Computed values

A Zn atom (bonded to 4 O; 3.79 Å from the defect) at an O vacancy holding two H (charge 0; as two H on metals; the missing O was bonded to 4 In; nearest metals In at 2.1 Å, In at 2.2 Å, In at 2.7 Å, In at 3.0 Å and In at 3.5 Å) in amorphous In-Zn-O with In:Zn = 2:1 was studied in r2SCAN (remark: such values missed their lab check; a learned potential made the glass; the structure isn't a minimum in HSE06), where its ⁶⁷Zn quadrupole coupling constant (C_Q) equals -11.2 MHz and its electric-field-gradient (EFG) asymmetry η equals 0.32.
A Zn atom (with a share of the trapped electrons; neighbours O at 2.02, 2.05, 2.11 and 2.43 Å; nearest metal In at 2.69 Å; 2.67 Å from the defect) at interstitial H (charge -1; as a hydroxyl; nearest metals Ga at 2.3 Å, Ga at 2.4 Å, Ga at 2.7 Å, Zn at 2.7 Å and Zn at 2.7 Å) in InGaZnO₄ with an amorphous structure was studied in LAK on r2SCAN geometries (remark: such values missed their lab check; a learned potential made the glass; the structure isn't a minimum in HSE06; it may ionize in a larger cell; metals trap two of the electrons, and in HSE06 such forms are almost never as stable as charge +1; includes a lasting rearrangement of the glass), where its ⁶⁷Zn quadrupole coupling constant (C_Q) equals 19.8 MHz and its electric-field-gradient (EFG) asymmetry η equals 0.42.
Within LAK on r2SCAN geometries, a Zn atom (bonded to 3 O; to 4 O without the defect; 3.20 Å from the defect) at interstitial H (charge -1; as a hydroxyl; nearest metals Ga at 2.7 Å, Zn at 2.7 Å, In at 2.9 Å, In at 2.9 Å and In at 3.1 Å) in amorphous In-Ga-Zn oxide (In:Ga:Zn = 2:2:1) (remark: such values missed their lab check; a learned potential made the glass; metals trap two of the electrons, and in HSE06 such forms are almost never as stable as charge +1) is found to have a ⁶⁷Zn quadrupole coupling constant (C_Q) of 19.4 MHz.
A Zn atom (bonded to 3 O at 1.87 to 1.95 Å) in a-InGaZnO (In:Ga:Zn = 4:2:3) (no defects, quench #3) was studied in r2SCAN with semicore states (remark: such values missed their lab check; a learned potential made the glass), where its ⁶⁷Zn quadrupole coupling constant (C_Q) equals 56.1 MHz.
A Zn atom (bonded to 4 O; 3.00 Å from the defect) at interstitial H (charge -1; as H on metal; nearest metals Zn at 1.6 Å, Zn at 2.7 Å, Zn at 2.8 Å, Zn at 3.0 Å and Zn at 3.2 Å) in amorphous Ga-Zn-O with Ga:Zn = 1:5 was studied in r2SCAN (remark: such values missed their lab check; a learned potential made the glass; usually not the lowest form at this charge; includes a lasting rearrangement of the glass), where its ⁶⁷Zn quadrupole coupling constant (C_Q) equals 32.3 MHz and its electric-field-gradient (EFG) asymmetry η equals 0.17.
Within r2SCAN, a Zn atom (with a share of the trapped electrons; neighbours O at 1.92, 2.03 and 2.11 Å; nearest metal In at 2.56 Å; 1.76 Å from the defect) at an O vacancy holding one H (charge -1; as H on metal; the missing O was bonded to 2 In and 2 Zn; nearest metals Zn at 1.8 Å, In at 2.0 Å, Zn at 2.3 Å, In at 2.7 Å and In at 3.7 Å) in a-InGaZnO (In:Ga:Zn = 5:1:6) (remark: such values missed their lab check; a learned potential made the glass; it may ionize in a larger cell; metals trap two of the electrons, and in HSE06 such forms are almost never as stable as charge +1) is found to have a ⁶⁷Zn quadrupole coupling constant (C_Q) of -19.0 MHz and an electric-field-gradient (EFG) asymmetry η of 0.68.
A Zn atom (bonded to 3 O; to 4 O without the defect; 3.76 Å from the defect) at interstitial H (charge -1; as a hydroxyl; nearest metals Ga at 2.3 Å, In at 2.7 Å, In at 2.7 Å, Zn at 3.1 Å and In at 3.2 Å) in a-InGaZnO (In:Ga:Zn = 3:1:2) was studied in HSE06 on r2SCAN geometries (remark: such values missed their lab check; a learned potential made the glass; metals trap two of the electrons, and in HSE06 such forms are almost never as stable as charge +1; includes a lasting rearrangement of the glass), where its ⁶⁷Zn quadrupole coupling constant (C_Q) equals 15.8 MHz.
A Zn atom (bonded to 5 O; 3.94 Å from the defect) at an O vacancy holding one H (charge +1; as H on metal; the missing O was bonded to 3 Ga; nearest metals Ga at 1.7 Å, Ga at 1.9 Å, Ga at 2.0 Å, Zn at 3.5 Å and Zn at 3.5 Å) in amorphous In-Ga-Zn oxide (In:Ga:Zn = 1:3:2) was studied in HSE06 on r2SCAN geometries (remark: such values missed their lab check; a learned potential made the glass), where its ⁶⁷Zn quadrupole coupling constant (C_Q) equals -11.8 MHz.
Within HSE06 on r2SCAN geometries, a Zn atom (bonded to 4 O; 3.91 Å from the defect) at interstitial H (charge -1; as H on metal; nearest metals In at 1.8 Å, In at 2.6 Å, In at 3.2 Å, In at 3.4 Å and Ga at 3.4 Å) in a-InGaZnO (In:Ga:Zn = 1:2:1) (remark: such values missed their lab check; a learned potential made the glass; usually not the lowest form at this charge) is found to have a ⁶⁷Zn quadrupole coupling constant (C_Q) of -15.7 MHz.
Within HSE06 on r2SCAN geometries, a Zn atom (bonded to 4 O; 2.71 Å from the defect) at interstitial H (charge -1; as a hydroxyl; nearest metals Zn at 2.4 Å, Zn at 2.6 Å, Zn at 2.7 Å, Zn at 2.7 Å and Zn at 2.9 Å) in amorphous In-Zn oxide (In:Zn = 1:1) (remark: such values missed their lab check; a learned potential made the glass; it may ionize in a larger cell; metals trap two of the electrons, and in HSE06 such forms are almost never as stable as charge +1; includes a lasting rearrangement of the glass) is found to have a ⁶⁷Zn quadrupole coupling constant (C_Q) of 24.3 MHz.
A Zn atom (bonded to 5 O at 1.94 to 2.32 Å) in a-InGaZnO (In:Ga:Zn = 3:1:1) (no defects, quench #3) was studied in r2SCAN (remark: such values missed their lab check; a learned potential made the glass), where its ⁶⁷Zn quadrupole coupling constant (C_Q) equals -10.8 MHz and its electric-field-gradient (EFG) asymmetry η equals 0.79.
Within r2SCAN, a Zn atom (bonded to 4 O; 3.57 Å from the defect) at an O vacancy (charge 0; the missing O was bonded to 1 Ga and 2 Zn; nearest metals Ga at 1.5 Å, Zn at 1.6 Å, Zn at 2.0 Å, Zn at 3.5 Å and Zn at 3.6 Å) in a-InGaZnO (In:Ga:Zn = 1:1:2) (remark: such values missed their lab check; a learned potential made the glass) is found to have a ⁶⁷Zn quadrupole coupling constant (C_Q) of -15.4 MHz and an electric-field-gradient (EFG) asymmetry η of 0.59.
Within HSE06 on r2SCAN geometries, a Zn atom (bonded to 4 O; 3.19 Å from the defect) at an O vacancy holding two H (charge +2; as one H on metal and a hydroxyl; the missing O was bonded to 1 In and 3 Zn; nearest metals Zn at 1.9 Å, Zn at 1.9 Å, In at 2.4 Å, Zn at 2.5 Å and Zn at 3.0 Å) in amorphous In-Zn-O with In:Zn = 1:3 (remark: such values missed their lab check; a learned potential made the glass) is found to have a ⁶⁷Zn quadrupole coupling constant (C_Q) of -25.1 MHz.
Within r2SCAN, a Zn atom (bonded to 4 O; 3.88 Å from the defect) at interstitial H (charge -1; as H on metal; nearest metals Zn at 1.7 Å, Zn at 1.7 Å, In at 2.8 Å, Ga at 3.0 Å and Zn at 3.4 Å) in amorphous In-Ga-Zn oxide (In:Ga:Zn = 1:1:4) (remark: such values missed their lab check; a learned potential made the glass; usually not the lowest form at this charge; the sign means little, as η is near 1) is found to have a ⁶⁷Zn quadrupole coupling constant (C_Q) of 19.8 MHz and an electric-field-gradient (EFG) asymmetry η of 0.94.
A Zn atom (bonded to 4 O; 3.44 Å from the defect) at an O vacancy holding two H (charge +2; as one H on metal and a hydroxyl; the missing O was bonded to 2 In and 2 Zn; nearest metals Zn at 1.9 Å, In at 2.0 Å, In at 2.3 Å, Zn at 3.0 Å and Zn at 3.5 Å) in amorphous In-Zn-O with In:Zn = 1:2 was studied in r2SCAN (remark: such values missed their lab check; a learned potential made the glass; the sign means little, as η is near 1), where its ⁶⁷Zn quadrupole coupling constant (C_Q) equals -7.1 MHz and its electric-field-gradient (EFG) asymmetry η equals 0.94.
Within HSE06 on r2SCAN geometries, a Zn atom (bonded to 4 O at 1.90 to 2.02 Å) in a-InGaZnO (In:Ga:Zn = 5:1:3) (no defects, quench #3) (remark: such values missed their lab check; a learned potential made the glass) is found to have a ⁶⁷Zn quadrupole coupling constant (C_Q) of 22.9 MHz.
Within HSE06 on r2SCAN geometries, a Zn atom (bonded to 5 O; 3.62 Å from the defect) at an O vacancy (charge 0; the missing O was bonded to 4 In; nearest metals In at 1.7 Å, In at 2.3 Å, In at 2.6 Å, In at 2.7 Å and Ga at 3.4 Å) in amorphous In-Ga-Zn oxide (In:Ga:Zn = 10:1:1) (remark: such values missed their lab check; a learned potential made the glass; it may ionize in a larger cell) is found to have a ⁶⁷Zn quadrupole coupling constant (C_Q) of 16.4 MHz.
A Zn atom (bonded to 4 O; 2.54 Å from the defect) at an O vacancy (charge +2; the missing O was bonded to 2 In and 2 Zn; nearest metals In at 1.8 Å, Zn at 2.2 Å, Zn at 2.5 Å, In at 2.9 Å and Zn at 3.2 Å) in amorphous In-Zn-O with In:Zn = 1:5 was studied in LAK on r2SCAN geometries (remark: such values missed their lab check; a learned potential made the glass), where its ⁶⁷Zn quadrupole coupling constant (C_Q) equals 28.7 MHz.
Within r2SCAN, a Zn atom (bonded to 5 O at 1.96 to 2.24 Å) in a-InGaZnO (In:Ga:Zn = 2:1:2) (no defects, quench #2) (remark: such values missed their lab check; a learned potential made the glass) is found to have a ⁶⁷Zn quadrupole coupling constant (C_Q) of -21.0 MHz and an electric-field-gradient (EFG) asymmetry η of 0.40.
Within HSE06 on r2SCAN geometries, a Zn atom (bonded to 4 O; 2.94 Å from the defect) at interstitial H (charge -1; as H on metal; nearest metals Ga at 1.7 Å, Ga at 2.0 Å, Ga at 2.5 Å, Zn at 2.9 Å and Ga at 3.1 Å) in amorphous Ga-Zn oxide (Ga:Zn = 5:1) (remark: such values missed their lab check; a learned potential made the glass; usually not the lowest form at this charge) is found to have a ⁶⁷Zn quadrupole coupling constant (C_Q) of -24.7 MHz.
A Zn atom (bonded to 3 O; to 4 O without the defect; 2.45 Å from the defect) at an O vacancy (charge 0; the missing O was bonded to 1 In, 1 Ga and 1 Zn; nearest metals Ga at 1.7 Å, In at 1.8 Å, Zn at 2.5 Å, Zn at 3.3 Å and Zn at 3.5 Å) in a-InGaZnO (In:Ga:Zn = 1:3:6) was studied in LAK on r2SCAN geometries (remark: such values missed their lab check; a learned potential made the glass), where its ⁶⁷Zn quadrupole coupling constant (C_Q) equals 45.5 MHz.